- interstitial O atom in the vicinity of the a-HfO₂/a-SiO₂ interface, site in a-HfO₂ at 3.4 Å from interface no. 2, bound to 2 O in the +2 state and to 4 Hf in the -2 state: HISS (remark: one site in one model; a metastable level in HSE06; not converged with the cell's size; its depth differs with its charge; the same calculation in HSE06 missed its lab check) transition level above valence band of amorphous HfO2 (+2/+1) 1.75 eV
- interstitial O near the interface of amorphous HfO2 on amorphous Al2O3, 0.1 Å into the amorphous Al2O3 from interface 2, bonded to 1 Al + 2 Hf + 1 O at charge 0, bonded to 1 Al + 2 Hf at charge -2: TASK (remark: one site in one model; a metastable level in HSE06; not converged with the cell's size; the same calculation in HSE06 missed its lab check) transition level above valence band of amorphous HfO2 (0/-1) 1.09 eV, transition level above valence band of amorphous HfO2 (-1/-2) 0.72 eV